Compound & System & Theory & Remark & Result \\
\hline
unsupported (111) nanosheet comprising 2 cationic layers of orthorhombic Pca21-ZrO$_2$ & polar axis c, in-plane lattice relaxed, with areas as cut, bare, faces named by its polarization as cut & r2SCAN+rVV10 & not checked against measurements; the film left that phase as it relaxed, and what it became depends on the search & surface excess energy per unit area relative to the parent crystal, averaged over both sides 1.084 J/m^2; ΔE vs. bulk monoclinic (P21/c) 808.8 meV per cation; vacuum level step across the film (positive-polarization side minus negative-polarization side) -0.35 eV \\
a free-standing (001) film of 6 cation layers cut from polar orthorhombic (Pca21) HfO2 & polar axis c, with 2 × (OH⁻ added on the positive face and H⁺ added on the negative face) per 26 Å² cell, faces named by its polarization as cut & HSE06 on r2SCAN+rVV10 geometries & not checked against measurements; the film left that phase as it relaxed, and what it became depends on the search & surface excess energy per unit area relative to the parent crystal and gaseous H$_2$O at 0 K, averaged over both sides 0.245 J/m^2; energy with respect to the bulk monoclinic (P21/c) phase and isolated H$_2$O at 0 K 139.3 meV per cation \\
a free-standing (001) film of 4 cation layers cut from polar orthorhombic (Pca21) Hf0.5Zr0.5O2 & polar axis c, Hf and Zr in alternate planes, with 2 H2O taken up on each face per 26 Å² cell, faces named by its polarization as cut & HSE06 on r2SCAN+rVV10 geometries & not checked against measurements; the film left that phase as it relaxed, and what it became depends on the search & surface excess energy per unit area relative to the parent crystal and gaseous H$_2$O at 0 K, averaged over both sides -0.127 J/m^2; energy with respect to the bulk monoclinic (P21/c) phase and isolated H$_2$O at 0 K 14.9 meV per cation \\